First-principles data

| compound | symmetry | measured | method | result |
|---|---|---|---|---|
| MnCrAsO6 | P42nm | - | PBE+U | magnetic moment 0.00 μB per atom |
| U<sub>3</sub>B<sub>2</sub>N<sub>2</sub> | R-3m, No. 166 | - | DFT-r2SCAN | magnetic moment 0.00 μB per atom |
| Rb2PdC4 | P-3m1 | - | r²SCAN+rVV10 | mean atomic volume 26.9 Å^3/atom |
| Zn<sub>2</sub>NI | I-42d, No. 122 | - | DFT-r2SCAN | magnetic moment 0.00 μB per atom |
| SnCsIBr<sub>2</sub> | P4/mbm, No. 127 | SnCsIBr2 (phase not stated): optical gap = 1.65 eV (Tauc plot) | DFT-HSE06 | calculated band gap E<sub>g</sub> 0.85 eV |
| W<sub>2</sub>Zn<sub>2</sub>Cs<sub>3</sub>Cl<sub>13</sub> | Cm, No. 8 | - | r²SCAN+U+rVV10 | enthalpy of formation -1.56 eV atom⁻¹ |
| lithium orthothiostannate | I-42m, No. 121 | - | DFT-r2SCAN | rigidity modulus 15.3 GPa; E-modulus 39 GPa |
| caesium lithium tungstate | I-4, No. 82 | - | r²SCAN+rVV10 | magnetic moment 0.00 μB per atom |